First-principles data

PET-OMat-S (machine-learned potential) run on (11-20)-oriented HgIn surface [R-3m], 9.3 Å thick finished: surface energy = 0.28 J/m²
SevenNet-0 (machine-learned potential) run on (110)-oriented RhPd surface [P4/mmm], 5.8 Å thick finished: surface energy = 1.48 J/m²